DFT results

optB88-vdW//rev-vdW-DF2 gives the reaction Ru(C6H6)(tmm)(g) + 11 O3(g) → Ru(s) + C6H6(g) + 4 CO2(g) + 11 O2(g) + 3 H2O(g) (tmm: trimethylenemethane) (remark: this method missed its lab check, putting depositions too far uphill) a ΔE_elec of reaction of -39.68 eV, a Gibbs free energy of reaction at 200 °C and 1 bar partial pressure of each gas of -44.31 eV, a Gibbs free energy of reaction at 300 °C and 1 bar partial pressure of each gas of -45.32 eV and a Gibbs free energy of reaction at 400 °C and 1 bar partial pressure of each gas of -46.30 eV.

rev-vdW-DF2 predicts that the reaction Rh(cod)Cp(g) + 1/4 CH3CH2OH(g) → Rh(s) + cod(g) + CpH(g) + 1/4 CH2CO(g) (cod: 1,5-cyclooctadiene) (remark: this method missed its lab check, putting depositions too far uphill) has a ΔE_elec of reaction of 0.80 eV, a Gibbs free energy of reaction at 200 °C and 1 bar partial pressure of each gas of -0.18 eV, a Gibbs free energy of reaction at 300 °C and 1 bar partial pressure of each gas of -0.38 eV and a Gibbs free energy of reaction at 400 °C and 1 bar partial pressure of each gas of -0.56 eV.

RPBE//rev-vdW-DF2 gives the reaction MoF6(g) + 3 chd(g) → Mo(s) + 3 C6H6(g) + 6 HF(g) (chd: 1,3-cyclohexadiene) (remark: this method missed its lab check, putting depositions too far uphill) a ΔE_elec of reaction of 0.35 eV, a Gibbs free energy of reaction at 200 °C and 1 bar partial pressure of each gas of -3.06 eV, a Gibbs free energy of reaction at 300 °C and 1 bar partial pressure of each gas of -3.72 eV and a Gibbs free energy of reaction at 400 °C and 1 bar partial pressure of each gas of -4.39 eV.